Relaxed structures from a DFT study of Hf on Zr's site next to La on Zr's site in ZrO2 (P21/c)

They can include metastable forms, forms that only their symmetry keeps from distorting, and reference structures, such as a clean host or a free molecule. Many lattices were held, and may come from another functional. Learned potentials proposed many of the starting structures, and made any amorphous part.

A supercell with the defect (1 Hf, 1 La, 96 O and 46 Zr atoms, net moment 1 μB), relaxed in HSE06:
144
Lattice="-4.2917 -10.4497 -5.2508 4.2917 -10.4497 5.2508 -11.1685 5.2249 5.2802" pbc="T T T"
Zr -3.372 -10.232 -3.739
O -4.953 -9.099 -2.789
O -4.531 -6.536 -2.567
O -4.495 -11.79 -2.5
O -2.603 -14.759 -1.836
O -2.619 -9.556 -1.835
O -7.752 -9.54 -1.817
O -2.617 -4.319 -1.848
Zr -6.082 -10.715 -1.545
Zr -6.077 -5.419 -1.523
Zr -3.853 -8.008 -1.266
Zr -3.801 -13.289 -1.099
Zr -8.962 -8.047 -1.073
O -2.176 -6.934 -0.968
O -2.097 -17.377 -0.79
O -7.271 -12.164 -0.776
O -2.1 -12.167 -0.787
O -12.406 -6.963 -0.778
O -7.263 -6.926 -0.771
O -5.44 -9.111 -0.169
O -0.211 -19.631 -0.129
O -5.389 -14.381 -0.105
O -0.229 -14.411 -0.125
O -10.525 -9.179 -0.096
O -10.539 -3.967 -0.099
O -5.403 -3.913 -0.126
O -0.255 -3.941 -0.122
O -4.947 -11.694 0.145
O -10.082 -6.5 0.15
O -4.944 -6.44 0.095
O -3.545 -8.768 0.687
O -3.061 -13.947 0.808
O -8.185 -8.727 0.821
O -13.363 -3.496 0.829
O -8.211 -3.507 0.815
O -3.078 -3.458 0.81
Zr -1.35 -18.046 1.069
Zr -6.525 -12.864 1.113
Zr -1.327 -12.856 1.106
La -1.455 -7.732 1.15
Zr -11.651 -7.631 1.116
Zr -6.476 -7.585 1.123
Zr -11.643 -2.393 1.121
Zr -6.5 -2.379 1.108
Zr -1.333 -2.401 1.095
Zr -4.261 -15.455 1.538
Zr 0.919 -15.443 1.502
Zr 0.967 -10.267 1.535
Zr -9.391 -10.224 1.543
Zr -4.274 -4.957 1.546
Zr 0.886 -5.027 1.521
Zr -4.256 0.232 1.547
Zr -9.407 -5.007 1.551
Hf -4.306 -10.387 1.661
O -2.564 -16.574 1.841
O -7.674 -11.33 1.848
O -2.514 -11.31 1.829
O -12.838 -6.129 1.842
O -7.687 -6.115 1.849
O -7.684 -0.885 1.845
O -2.54 -0.898 1.847
O -2.586 -5.937 1.891
O -5.829 -14.335 2.523
O -0.668 -14.348 2.497
O -10.961 -9.107 2.525
O -5.815 -9.137 2.531
O -10.966 -3.883 2.515
O -5.849 -3.858 2.525
O -0.657 -3.867 2.516
O -5.806 1.351 2.536
O -0.541 -9.255 2.646
O -10.504 -1.356 2.738
O -5.363 -17.017 2.778
O -10.507 -11.793 2.762
O -5.367 -11.815 2.781
O -0.2 -11.841 2.755
O -10.508 -6.572 2.771
O -5.362 -6.57 2.756
O -0.167 -6.522 2.842
O -5.357 -1.326 2.762
O -3.497 -14.777 3.436
O -3.428 -9.524 3.388
O 1.766 -9.524 3.417
O -8.634 -4.337 3.438
O -8.635 0.889 3.435
O -8.644 -14.803 3.456
O -8.649 -9.569 3.455
O -3.531 -4.289 3.489
Zr -6.931 -15.904 3.749
Zr -12.07 -10.663 3.737
Zr -12.07 -5.468 3.74
Zr -6.93 -5.441 3.747
Zr -12.066 -0.228 3.732
Zr -6.928 -0.216 3.748
Zr -6.954 -10.666 3.761
Zr -1.724 -10.678 3.765
Zr -1.793 -5.41 3.75
Zr -9.831 -13.284 4.166
Zr -4.685 -13.302 4.19
Zr 0.491 -13.292 4.151
Zr -4.672 -8.06 4.162
Zr 0.493 -8.066 4.168
Zr -9.834 -8.049 4.18
Zr -9.827 -2.833 4.172
Zr -4.717 -2.816 4.174
Zr -9.834 2.379 4.179
O -8.108 -12.195 4.456
O -2.982 -12.16 4.465
O 2.194 -12.157 4.461
O -2.959 -6.953 4.452
O -8.111 -6.946 4.476
O -8.094 -1.736 4.466
O -11.299 -4.076 5.117
O -6.242 -9.182 5.151
O -1.098 -9.171 5.176
O -6.256 -3.962 5.156
O -10.889 -1.224 5.322
O -10.928 -11.716 5.379
O -5.789 -11.719 5.384
O -0.636 -11.698 5.388
O -10.925 -6.552 5.416
O -5.777 -6.501 5.386
O -0.653 -6.487 5.416
O -5.788 -1.259 5.399
O -10.928 3.952 5.403
O -3.912 -8.739 6.046
O 1.249 -8.74 6.045
O -9.058 -8.723 6.062
O -9.062 -3.498 6.081
O -3.94 -3.486 6.089
O -9.071 1.699 6.064
Zr -7.334 -7.63 6.369
Zr -2.199 -7.616 6.37
Zr -7.356 -2.392 6.38
Zr -5.107 -10.237 6.792
Zr -5.112 -5.014 6.801
O -8.522 -11.306 7.046
O -8.518 -6.138 7.113
O -3.392 -6.114 7.091
O -8.552 -0.893 7.105
O -6.67 -9.115 7.778
O -6.659 -3.883 7.775
O -6.197 -6.58 8.018
Zr -7.759 -5.447 9.014
